Calculated properties

* InGa6P7 [R3m], -2% biaxial strain in the (0001) plane: HSE unit cell dimension a 3.828 Å, cell length c 67.80 Å, calculated density 4.343 g/cm3, nearest-neighbor distance averaged over all atoms 2.359 Å, distance from indium to the closest atom in its first coordination shell 2.452 Å, distance from indium to the furthest atom in its first coordination sphere 2.539 Å
* Pt [R-3m]: DFT-LDA (remark: doubtful: it includes the strain energy of another functional's geometry) total energy with respect to the face-centered cubic phase 43.63 meV/atom
* BiTeF [P3m1], +1.6% uniaxial strain along [11-20]: r2SCAN+D3(BJ) cell volume per atom 24.9 Å3/atom
* SnCd3Te4 [R-3m]: r2SCAN+rVV10 (remark: doubtful: it includes the strain energy of another functional's geometry) heat of formation -0.38 eV atom⁻¹